Calculated properties

MgZn2HgSTe3 (Amm2)
functional: PET-MAD-S 1.6 (machine-learned potential)
shear modulus (Hill average): 17.68 GPa
Young's modulus (Hill average): 46.82 GPa
highest zone-centre vibration of the computed cell: 306.1 cm⁻¹
energy of mixing from MgZn3STe3 and MgHg3STe3 in the Amm2 structure: -12.58 meV/atom
Poisson's ratio (Hill average): 0.324
longitudinal speed of sound in a polycrystal: 3.504 km/s

Ge1 Pt1 Si1 Zr2 (C2/m)
functional: PET-OMat-S (machine-learned potential)
shear modulus (Hill average): 66.36 GPa
Young's modulus (Hill average): 173.6 GPa
highest zone-centre vibration of the computed cell: 380.6 cm⁻¹
Poisson's ratio (Hill average): 0.308
longitudinal speed of sound in a polycrystal: 5.162 km/s
transverse speed of sound in a polycrystal: 2.719 km/s

Cd3 Hg3 Se1 Te5 (Cm)
functional: Stillinger-Weber (force field)
shear modulus (Hill average): 17.83 GPa
Young's modulus (Hill average): 47.11 GPa
Poisson's ratio (Hill average): 0.321

Ag5 As2 Cu1 S8 (C2)
functional: PET-MAD-S 1.6 (machine-learned potential)
shear modulus (Hill average): 13.08 GPa
Young's modulus (Hill average): 36.43 GPa
highest zone-centre vibration of the computed cell: 373.3 cm⁻¹
energy of mixing from Cu3AsS4 and Ag3AsS4 in the I-42m structure: 1.329 meV/atom
Poisson's ratio (Hill average): 0.393
longitudinal speed of sound in a polycrystal: 3.936 km/s

Hf1 Sb2 Sr1 (R3̄m)
functional: PET-OMat-S (machine-learned potential)
shear modulus (Hill average): 26.54 GPa
Young's modulus (Hill average): 68.08 GPa
elastic constant C11: 84.13 GPa
elastic constant C12: 27.55 GPa
elastic constant C13: 42.72 GPa
elastic constant C33: 76.24 GPa

Ag1 Sc4 Zn5 (P4/mmm)
functional: MACE-MPA-0 (machine-learned potential)
shear modulus (Hill average): 34.46 GPa
Young's modulus (Hill average): 87.67 GPa
elastic constant C11: 88.40 GPa
elastic constant C12: 54.94 GPa
elastic constant C13: 51.77 GPa
elastic constant C33: 83.70 GPa

Au1 Mg3 Zn2 (P4/mmm)
functional: PET-OMat-S (machine-learned potential)
shear modulus (Hill average): 21.79 GPa
Young's modulus (Hill average): 58.22 GPa
elastic constant C11: 69.44 GPa
elastic constant C12: 54.91 GPa
elastic constant C13: 53.15 GPa
elastic constant C33: 70.79 GPa

ordered KO₃I₀.₅Cl₀.₅ (Pm)
functional: DFT (PBEsol)
shear modulus (Hill average): 10.18 GPa
Young's modulus (Hill average): 25.97 GPa
highest zone-centre vibration of the computed cell: 946.2 cm⁻¹
Poisson's ratio (Hill average): 0.276
longitudinal speed of sound in a polycrystal: 3.274 km/s
transverse speed of sound in a polycrystal: 1.822 km/s

Ti6AlGaC (F-43m)
functional: SevenNet-l3i5 (machine-learned potential)
shear modulus (Hill average): 29.57 GPa
Young's modulus (Hill average): 81.92 GPa
highest zone-centre vibration of the computed cell: 534.0 cm⁻¹
energy of mixing from Ti6Ga2C and Ti6Al2C in the Fm-3m structure: 1.130 meV/atom
Poisson's ratio (Hill average): 0.385
longitudinal speed of sound in a polycrystal: 5.810 km/s

ordered Cd₀.₇₅Zn₀.₂₅O (Cmmm)
functional: BLYP+D3
shear modulus (Hill average): 37.37 GPa
Young's modulus (Hill average): 99.05 GPa
Poisson's ratio (Hill average): 0.325
longitudinal speed of sound in a polycrystal: 4.427 km/s
transverse speed of sound in a polycrystal: 2.253 km/s
elastic Debye temperature: 318.4 K

Ni3Cd4 (I4/mmm)
functional: PET-OMat-S (machine-learned potential)
shear modulus (Hill average): 25.22 GPa
Young's modulus (Hill average): 69.28 GPa
highest zone-centre vibration of the computed cell: 198.9 cm⁻¹
Poisson's ratio (Hill average): 0.374
longitudinal speed of sound in a polycrystal: 3.688 km/s
transverse speed of sound in a polycrystal: 1.656 km/s

Al5 Fe1 Ga1 Y2 (I4mm)
functional: MACE-MPA-0 (machine-learned potential)
shear modulus (Hill average): 52.88 GPa
Young's modulus (Hill average): 130.3 GPa
highest zone-centre vibration of the computed cell: 348.4 cm⁻¹
energy of mixing from Y2FeGa6 and Y2FeAl6 in the Fm-3m structure: 2.339 meV/atom
Poisson's ratio (Hill average): 0.232

K1 S1 Sc1 Te1 (C2/m)
functional: DFT (PBEsol)
remark: doubtful: the cells may differ in a second way, such as a distortion that only some of them made, so their differences needn't come from the stated change
shear modulus (Hill average): 16.23 GPa
Young's modulus (Hill average): 42.08 GPa

O8 Se3 Te1 (C2)
functional: DFT (PBEsol)
shear modulus (Hill average): 20.21 GPa
Young's modulus (Hill average): 49.91 GPa
highest zone-centre vibration of the computed cell: 822.5 cm⁻¹
longitudinal speed of sound in a polycrystal: 3.463 km/s
transverse speed of sound in a polycrystal: 2.039 km/s
elastic Debye temperature: 279.0 K

La1 Ni1 S3 Sc1 (P2₁/m)
functional: PET-OMat-S (machine-learned potential)
shear modulus (Hill average): 41.43 GPa
Young's modulus (Hill average): 106.0 GPa
Poisson's ratio (Hill average): 0.280
longitudinal speed of sound in a polycrystal: 5.348 km/s
transverse speed of sound in a polycrystal: 2.957 km/s
elastic Debye temperature: 362.7 K

Ba2 Ga1 Ir1 N1 (P4/mmm)
functional: PET-OMat-S (machine-learned potential)
shear modulus (Hill average): 22.77 GPa
Young's modulus (Hill average): 60.38 GPa
elastic constant C11: 84.81 GPa
elastic constant C12: 18.39 GPa
elastic constant C13: 25.36 GPa
elastic constant C33: 289.2 GPa

ZrSnTe4 (Imma)
functional: MACE-MPA-0 (machine-learned potential)
shear modulus (Hill average): 6.64 GPa
Young's modulus (Hill average): 17.53 GPa
Poisson's ratio (Hill average): 0.320
longitudinal speed of sound in a polycrystal: 2.092 km/s
transverse speed of sound in a polycrystal: 1.077 km/s
elastic Debye temperature: 110.0 K

Sc4Rh2NiGa (R-3m)
functional: PET-OMat-S (machine-learned potential)
shear modulus (Hill average): 36.05 GPa
Young's modulus (Hill average): 97.60 GPa
elastic constant C11: 167.3 GPa
elastic constant C12: 89.86 GPa
elastic constant C13: 78.05 GPa
elastic constant C33: 174.2 GPa

Al4 Ni1 Rh1 (P4/mmm)
functional: MACE-MPA-0 (machine-learned potential)
shear modulus (Hill average): 42.92 GPa
Young's modulus (Hill average): 113.4 GPa
energy of mixing from RhAl2 and NiAl2 in the Fm-3m structure: 3.692 meV/atom
Poisson's ratio (Hill average): 0.321
longitudinal speed of sound in a polycrystal: 5.926 km/s
transverse speed of sound in a polycrystal: 3.045 km/s

TeSeF (P-1)
functional: rVV10
shear modulus (Hill average): 14.06 GPa
Young's modulus (Hill average): 36.66 GPa
Poisson's ratio (Hill average): 0.304

P1 Sc1 Ti1 (P4/nmm)
functional: PET-OMAD-S (machine-learned potential)
shear modulus (Hill average): 63.01 GPa
Young's modulus (Hill average): 160.8 GPa
elastic constant C11: 163.1 GPa
elastic constant C12: 118.9 GPa
elastic constant C13: 68.99 GPa
elastic constant C33: 240.3 GPa

As1 Ca1 Se3 (P1)
functional: PET-MAD-S 1.6 (machine-learned potential)
shear modulus (Hill average): 10.93 GPa
Young's modulus (Hill average): 28.19 GPa
Poisson's ratio (Hill average): 0.289

O4 Pd1 Ru1 (Cmmm)
functional: SevenNet-0 (machine-learned potential)
shear modulus (Hill average): 44.79 GPa
Young's modulus (Hill average): 125.4 GPa
Poisson's ratio (Hill average): 0.400
longitudinal speed of sound in a polycrystal: 6.282 km/s
transverse speed of sound in a polycrystal: 2.570 km/s
elastic Debye temperature: 388.5 K

Cr1 Pt4 (I4/m)
functional: PET-OMat-S (machine-learned potential)
shear modulus (Hill average): 80.49 GPa
Young's modulus (Hill average): 214.0 GPa
elastic constant C11: 301.9 GPa
elastic constant C12: 147.0 GPa
elastic constant C13: 176.0 GPa
elastic constant C33: 280.7 GPa